Simulation summary

With HSE06@PBE, we obtain for tetragonal CdZnTe2 (space group P-4m2) (-1.5% strain applied along the [100] axis) a calculated Eg of 1.6 eV.
Calculations on Co3GaN (space group Pm-3m) (on the lattice of Cr3GaN) with PBEsol yield a calculated Eg of 0.0 eV.
Calculations on orthorhombic Bi2FeAlO6 (space group Pmm2) with HSE06 (remark: not the ground state) yield a calculated Eg of 3.0 eV.
With rev-vdW-DF2, we obtain for ScTaO4 (space group P21) (+0.5% uniaxial strain along [100]) a calculated Eg of 3.2 eV.
With HSE06@PBE, we obtain for cubic Sr2ZrSnO6 (space group Fm-3m) a calculated Eg of 6.0 eV.
Calculations on monoclinic InGa3P4 (space group Cm) (+1.2% biaxial strain parallel to (100)) with LDA yield a calculated Eg of 1.0 eV.
Calculations on β-hafnium molybdate with HSE06@PBE yield a calculated Eg of 4.7 eV.
Calculations on orthorhombic hafnium(IV) silicate (HfSiO4) (space group C2221) (lattice fixed to that of GeSiO4) with HSE06@PBE yield a calculated Eg of 6.6 eV. When unstrained HfSiO4 (amorphous) is measured, the band gap is 6.0 eV.
With LAK, we obtain for Ca2SbH (space group P-6m2) (at 6 GPa) a calculated Eg of 1.7 eV.
With HSE06@PBE, we obtain for tetragonal ZrSi5N8 (space group I-4) a calculated Eg of 4.8 eV.
With AM05, we obtain for tetragonal Zn2TiMnO6 (space group P4/mmm) (remark: not the ground state) a calculated Eg of 0.0 eV.
Calculations on YPb2TaO6 (space group P4/mmm) with HSE06@PBE yield a calculated Eg of 3.2 eV.